Computed values

Within r²SCAN, CuNiCo4S8 in F-43m is found to have a density of states at the Fermi energy of 0.42 per eV per atom.

Within r²SCAN+rVV10, AgPdSbTe3 in Pnma is found to have a density of states at the Fermi energy of 0.15 per eV per atom.

Within r²SCAN, SrAg7F12 in Cm is found to have a density of states at the Fermi energy of 0.094 per eV per atom.

Ca4Co3In16 in P4/mmm was studied in r²SCAN, where its density of states at the Fermi energy equals 0.41 per eV per atom.

Within r²SCAN, Rh4Zn3Ge in P4/mmm is found to have a density of states at the Fermi energy of 0.28 per eV per atom.

Within r²SCAN, Ra2CdRuO6 in Fm-3m is found to have a density of states at the Fermi energy of 0.51 per eV per atom.

orthorhombic perovskite SrRuO3 was studied in r²SCAN, where its density of states at the Fermi energy equals 0.24 per eV per atom.

CsAuCmTe3 in Cmcm was studied in r²SCAN+rVV10, where its density of states at the Fermi energy equals 0.48 per eV per atom.

Within r²SCAN, NbFe2Ni9 in P4/mmm is found to have a density of states at the Fermi energy of 0.48 per eV per atom.

Ti5WRh4 in P4/mmm was studied in r²SCAN, where its density of states at the Fermi energy equals 0.81 per eV per atom.

HfZrAg2Ge4 in P4mm was studied in r²SCAN, where its density of states at the Fermi energy equals 0.37 per eV per atom.

Within r²SCAN, PdPtZn in I4mm is found to have a density of states at the Fermi energy of 0.35 per eV per atom.